1. Sr2Ge2Si (C2/m): r²SCAN ε″ (interband, 3 eV) 13, ε″ (interband, 5 eV) 6.8
2. La3Ta2N6 (I4/mmm): r²SCAN ε″ (interband, 3 eV) 4.5, ε″ (interband, 5 eV) 8.9
3. HoCuIn (P-62m): r²SCAN ε″ (interband, 0.5 eV) 24, ε″ (interband, 0.75 eV) 44, ε″ (interband, 1 eV) 35, ε″ (interband, 1.25 eV) 30, ε″ (interband, 1.5 eV) 30, ε″ (interband, 2 eV) 16
4. Zr2Te3 (R-3): r2SCAN+rVV10 ε″ (interband, 0.5 eV) 25, ε″ (interband, 0.75 eV) 23, ε″ (interband, 1 eV) 20, ε″ (interband, 1.25 eV) 16, ε″ (interband, 1.5 eV) 12, ε″ (interband, 2 eV) 10
5. Ni2PtAl3 (P-3m1): r²SCAN ε″ (interband, 3 eV) 12, ε″ (interband, 5 eV) 8.2
6. LaNi2Al (Pmmn): r²SCAN ε″ (interband, 0.5 eV) 60, ε″ (interband, 0.75 eV) 47, ε″ (interband, 1 eV) 44, ε″ (interband, 1.25 eV) 41, ε″ (interband, 1.5 eV) 23, ε″ (interband, 2 eV) 16
7. Zr6RuAl2 (P-62m): r²SCAN ε″ (interband, 0.5 eV) 80, ε″ (interband, 0.75 eV) 49, ε″ (interband, 1 eV) 34, ε″ (interband, 1.25 eV) 26, ε″ (interband, 1.5 eV) 23, ε″ (interband, 2 eV) 20
8. Ba3BiSn2O9 (P-3m1): r²SCAN ε″ (interband, 0.5 eV) 0.00, ε″ (interband, 0.75 eV) 0.00, ε″ (interband, 1 eV) 0.00, ε″ (interband, 1.25 eV) 0.00, ε″ (interband, 1.5 eV) 0.00, ε″ (interband, 2 eV) 0.11